Crystal  Symmetry  Case  Theory  Remark  Formation energy E_f [eV]
Al6WTi  C2/m, #12  neutral aluminum vacancy (V_Al) (next to 8 Al, 3 Ti and 1 W), 24-atom cell, chemical potentials of the pure elements  PBEsol  -  2.22
Ca2SrF6  I4/mmm, #139  neutral strontium vacancy (V_Sr), 36-atom cell, chemical potentials of the pure elements  PBE  -  13.38
AlGaIn2As4  Pmm2, #25  neutral aluminum on the gallium site (Al_Ga), 32-atom cell, chemical potentials of the pure elements  PET-OMat-S+D3(BJ) (machine-learned potential)  -  -0.24
B3N2P  Cm, #8  neutral boron on the phosphorus site (B_P) (site 2 of 2), 36-atom cell, chemical potentials of the pure elements  r2SCAN  doubtful: it includes the strain energy of another functional's geometry  0.12
Al2YLaO6  R32, #155  neutral yttrium on the aluminum site (Y_Al), 40-atom cell, chemical potentials of the pure elements  PET-OMat-S+D3(BJ) (machine-learned potential)  -  1.39
TaMoC2  P-6m2  neutral H interstitial, 36-atom cell, from the pure elements  PBEsol  -  -0.25
Ir3Al  Pm-3m  neutral Al-on-Ir antisite, 32-atom cell, Ir-rich  PBEsol  -  0.30
Al4N3P  P-43m, #215  neutral hydrogen interstitial (H_i), 64-atom cell, chemical potentials of the pure elements  optB86b-vdW  doubtful: it includes the strain energy of another functional's geometry  0.13
ordered In0.5Ga1.5S3  R3, #146  neutral indium on the gallium site (In_Ga) (site 3 of 3), 30-atom cell, chemical potentials of the pure elements  PBE  -  0.11
AlSc3YN5  R3m, #160  neutral nitrogen interstitial (N_i), 30-atom cell, chemical potentials of the pure elements  SevenNet-l3i5 (machine-learned potential)  -  1.85
In2SbBi  P4mm, #99  neutral indium on the antimony site (In_Sb), 32-atom cell, chemical potentials of the pure elements  vdW-DF-C09  doubtful: it includes the strain energy of another functional's geometry  0.36
ordered PbSe0.5Te0.5  R-3m, #166  neutral selenium vacancy (V_Se), 32-atom cell, chemical potentials of the pure elements  PBE  -  2.27
ordered W0.5Mo0.5Te2  P-6m2, #187  neutral hydrogen interstitial (H_i), 24-atom cell, chemical potentials of the pure elements  rev-vdW-DF2  -  0.58
Zn3CdMgSe5  Imm2, #44  neutral selenium vacancy (V_Se) (site 5 of 5), 30-atom cell, chemical potentials of the pure elements  LDA  doubtful: it includes the strain energy of another functional's geometry  3.65
c-indium(III) oxide  -  neutral indium vacancy (V_In) (site 1 of 2), supercell size: 40 atoms, chemical potential limit: In-rich  PET-OMat-S (machine-learned potential)  -  8.60
MoNb2TiSi8  C222, #21  neutral silicon vacancy (V_Si) (next to 1 Mo, 2 Nb, 9 Si and 2 Ti), 24-atom cell, chemical potentials of the pure elements  r2SCAN  -  1.67
AlGaNAs  R3m, #160  neutral nitrogen vacancy (V_N), 28-atom cell, chemical potentials of the pure elements  MACE-MPA-0 (machine-learned potential)  -  2.88
MoW2N3  P-6m2, #187  neutral molybdenum vacancy (V_Mo), 24-atom cell, chemical potentials of the pure elements  PBEsol  -  -0.81
PtRhO4  Cmmm, #65  neutral oxygen vacancy (V_O) (next to 2 Pt and 1 Rh), 24-atom cell, chemical potentials of the pure elements  PBE  doubtful: it includes the strain energy of another functional's geometry  2.23
Zn3Mg3S5Se  P3m1, #156  neutral zinc on the magnesium site (Zn_Mg) (site 3 of 3), 36-atom cell, chemical potentials of the pure elements  r2SCAN  -  1.37
BaAg2Se2  I4/mmm  neutral Ag vacancy, 25-atom cell, from the pure elements  PBE  -  0.56
ordered In0.5Ga0.5S  P-6m2, #187  neutral gallium vacancy (V_Ga), 32-atom cell, chemical potentials of the pure elements  PBE+D3(BJ)  -  3.20
Ga2TeSe  P-3m1  neutral Cu interstitial, 32-atom cell, from the pure elements  PBE+D3(BJ)  doubtful  1.36
Heusler InNi2Mn  -  neutral manganese vacancy (V_Mn), 32-atom cell, chemical potentials of the pure elements  r2SCAN  doubtful: it includes the strain energy of another functional's geometry  1.97
PbSi5C6  P3m1  neutral Pb-on-Si antisite (site 5 of 5), 36-atom cell, from the pure elements  PET-OMat-S (machine-learned potential)  -  3.94
Al2Ga2N2AsP  P2, #3  neutral oxygen interstitial (O_i), 32-atom cell, chemical potentials of the pure elements  PBE  -  -1.10
ordered Ga0.5Al0.5P  R3m, #160  neutral gallium interstitial (Ga_i), 28-atom cell, chemical potentials of the pure elements  PBEsol  -  3.32
Mo2TiWTe8  Pmm2, #25  neutral titanium on the molybdenum site (Ti_Mo) (site 1 of 2), 24-atom cell, chemical potentials of the pure elements  rev-vdW-DF2  -  -0.58
graphite (carbon)  P63/mmc, #194  neutral vacancy (V_C) (site 1 of 2), 48-atom cell, chemical potentials of the pure elements  rev-vdW-DF2  -  7.99
W2C  P-31m  neutral H interstitial, 27-atom cell, W-rich  rVV10  doubtful: it includes the strain energy of another functional's geometry  0.72
ordered Zr0.5Ti0.5Si2  Amm2, #38  neutral titanium on the zirconium site (Ti_Zr), 30-atom cell, chemical potentials of the pure elements  PBEsol  doubtful: it includes the strain energy of another functional's geometry  0.60
Zr2PbMgS6  Pm, #6  neutral lead interstitial (Pb_i), 30-atom cell, chemical potentials of the pure elements  PBE  doubtful: it includes the strain energy of another functional's geometry  0.43